Computed values

LuNpO4 (space group P4/mmm)
functional: r²SCAN
remark: the magnetic order is undecided
total magnetic moment per atom: 0.33 μB/atom

Ba2MnSiO6 (space group Pmc21)
functional: r²SCAN+U
density: 4.93 g cm⁻³
formation energy ΔEcp relative to the most competing phases: 69 meV per atom

Ca2SCl2 (space group P-3m1)
functional: r²SCAN+rVV10
calculated isolated monolayer bandgap: 4.17 eV

layered perovskite potassium tetrafluoromanganate(II)
functional: r²SCAN
calculated direct gap Eg^dir: 3.17 eV

Rb3Mo2Cl9 (space group R3m)
functional: r²SCAN
formation energy from the elements: -1.73 eV per atom

Fe2Ga (space group I4/mcm)
functional: GGA-PBE
atomic volume: 13.1 Å³/atom

mercury selenide (space group Pnma)
functional: r²SCAN+D4
formation energy from the elements: -0.22 eV per atom
expt.: HgSe (sphalerite, F-43m): formation enthalpy -58.6 kJ/mol

Mg3CoO4 (space group Pm-3m)
functional: r²SCAN+U
calculated direct gap Eg^dir: 3.33 eV

Cs2NaMnF6 (space group I4/mmm)
functional: r²SCAN+U
elastic shear modulus: 21.2 GPa
Young's modulus (Y): 54 GPa

CaZn3Mn4O12 (space group Im-3)
functional: GGA-PBE
calculated direct gap Eg^dir: 0.64 eV

Heusler CuAuZn2
functional: GGA-PBE
density: 11.04 g cm⁻³
formation energy ΔEcp relative to the most competing phases: 9 meV per atom
cohesive energy per atom: 2.34 eV per atom
N(EF): 0.25 per eV per atom

hexagonal Bi2Ge2Te5 (space group P-3m1)
functional: r²SCAN+rVV10
density: 7.14 g cm⁻³
cohesive energy per atom: 3.01 eV per atom
expt.: density 7.28 g/cm³ (trigonal, 87 K, from X-ray cell)

RbVBr3 (space group C222_1)
functional: r²SCAN+rVV10
density: 4.29 g cm⁻³
formation energy ΔEcp relative to the most competing phases: 33 meV per atom
cohesive energy per atom: 3.62 eV per atom

NaVW2O8 (space group P2)
functional: r²SCAN+U
atomic volume: 11.4 Å³/atom

Li3Ni2RuO6 (space group C2)
functional: r²SCAN+U
atomic volume: 8.9 Å³/atom

La2NiBi (space group Pnma)
functional: r²SCAN+rVV10
atomic volume: 28.7 Å³/atom

Na7Cu2Cl11 (space group P-1)
functional: r²SCAN
atomic volume: 24.0 Å³/atom

Na5Rh2OsO8 (space group C2/m)
functional: r²SCAN
atomic volume: 11.0 Å³/atom

SrFeO(BO3) (space group P-6)
functional: r²SCAN+U
atomic volume: 12.1 Å³/atom

Ta4CoOs3 (space group Im-3m)
functional: r²SCAN
largest local moment: 1.78 μB
μ_0M_s: 0.00 T
absolute spin polarisation at the Fermi level: 0.0 %
energy by which FM order is favored over the best competing order: -11 meV per magnetic atom

lithium metathioborate (space group Fmmm)
functional: r²SCAN
total magnetic moment per atom: 0.00 μB/atom

Cs3AgF6 (space group I4/mmm)
functional: r²SCAN+rVV10
atomic volume: 21.4 Å³/atom

KMoO3 (space group Pm-3m)
functional: rev-vdW-DF2
formation energy from the elements: -2.23 eV per atom

D022 VAl3 (space group I4/mmm), (100) surface
functional: r²SCAN
work function φ: 4.44 eV